Computed values

When KSe [P-62m] is calculated with r2SCAN, on the structure from r2SCAN, of the electrons alone, the refractive index n (r2SCAN) is 1.828 and the r2SCAN birefringence is 0.347.
When PSi₂₁Tc₁₃Zn [#2] is calculated with r2SCAN, on the structure from r2SCAN, of the electrons alone, at long wavelengths, the refractive index n (r2SCAN) is 4.643 and the r2SCAN birefringence is 0.422.
When AgAu3Se2 [R-3m] is calculated with r2SCAN, on the structure from r2SCAN+rVV10, of the electrons alone, at long wavelengths, the refractive index n (r2SCAN) is 3.229 and the r2SCAN birefringence is 0.416.
We ran r2SCAN, on the structure from HSE06, of the electrons alone, at long wavelengths on La₄O₅Te [#164] and found that its refractive index n (r2SCAN) is 2.319 and its r2SCAN birefringence is 0.037.